Simulation summary

compound & space group & theory & remark & mixing energy relative to AgBr and AgCl in the F-43m structure [meV/atom] \\
\hline
Ag2BrCl & P-4m2 & PBE & doubtful: it includes the strain energy of another functional's geometry & 1.766 \\